DFT results

## PtNi3Si4 in Pm
LDA results
remark: doubtful: it includes the strain energy of another functional's geometry
formation energy per atom: -0.6 eV per atom

## YScN2 in C2/m
PBE results
formation energy per atom: -2.0 eV per atom

## Ge2Si3C5 in R3m
MACE-MPA-0 (machine-learned potential) results
formation energy per atom: 0.2 eV per atom

## SnPb3SSe2Te in Fmm2
PBEsol results
formation energy per atom: -0.5 eV per atom

## PbZnTe2 in P63mc
r2SCAN results
remark: doubtful: it includes the strain energy of another functional's geometry
formation energy per atom: -0.4 eV per atom

## ordered Hf0.5Zr0.5N in P4/nmm
PBE results
formation energy per atom: -1.7 eV per atom

## LiLa4CrO8 in Cmmm
PBE+U results
formation energy per atom: -3.4 eV per atom

## GaAlAsSb in R3m
PBE+D3 results
formation energy per atom: -0.3 eV per atom

## Nb2SSeTe2 in P3m1
LAK results
remark: doubtful: it includes the strain energy of another functional's geometry
formation energy per atom: -0.7 eV per atom

## RuNiGe2 in Pmc2_1
LDA results
formation energy per atom: -0.3 eV per atom

## ScGeSbTe4 in I-4m2
PBEsol results
formation energy per atom: -0.4 eV per atom

## Pb4C3Ge in P-43m
PBE results
formation energy per atom: 1.2 eV per atom

## In5AlN3Sb3 in Pm
LDA results
remark: doubtful: it includes the strain energy of another functional's geometry
formation energy per atom: 0.0 eV per atom

## HfTaNb2N4 in P2/m
PBE results
formation energy per atom: -1.2 eV per atom

## Sc2InN3 in P-3m1
PBE results
remark: doubtful: it includes the strain energy of another functional's geometry
formation energy per atom: -1.1 eV per atom

## InGaNAs in P3m1
PBE+D3 results
formation energy per atom: -0.1 eV per atom

## Ge3As4 in Fd-3m
PBEsol results
formation energy per atom: 0.2 eV per atom

## Ga7AlP3As5 in Cm
MACE-MPA-0 (machine-learned potential) results
formation energy per atom: -0.4 eV per atom

## ordered PbSe0.25S0.75 in Pm-3m
PBEsol results
formation energy per atom: -0.5 eV per atom

## LaAgSeTe in P21/c
PBE results
formation energy per atom: -1.2 eV per atom

## NbOS in Pmn2_1
PBE results
remark: doubtful: it includes the strain energy of another functional's geometry
formation energy per atom: -1.6 eV per atom

## ordered Ga0.25Al0.75N in P3m1
PET-MAD-S 1.6 (machine-learned potential) results
formation energy per atom: -1.4 eV per atom

## Rb3K3Ag2O2 in Pmmm
MACE-MPA-0 (machine-learned potential) results
formation energy per atom: -0.6 eV per atom

## Sc2ZnO4 in R3m
r2SCAN results
remark: doubtful: it includes the strain energy of another functional's geometry
formation energy per atom: -3.1 eV per atom